Calculated properties

compound; system; method; minimum WBI of the Sc–O bonds to the ligand's carboxyl donor atoms; highest Sc–O(carboxyl) Wiberg bond order; Wiberg bond order from Sc to the ligand's alcohol OH; WBI_min(Sc–OH2); greatest Sc–Ow Wiberg index among the water ligands
[Sc(C4H4O6)(H2O)4]⁺ in aqueous solution; "pentagonal bipyramidal, singlet, ligand bound by 1 alcohol OH and 2 carboxyl O, protonated at alcohol O and coordinated alcohol O; ligand, in any protonation state: L-tartrate"; ωB97M-V/SMD//B3LYP-D4 with no outer waters; 0.44; 0.52; 0.28; 0.33; 0.34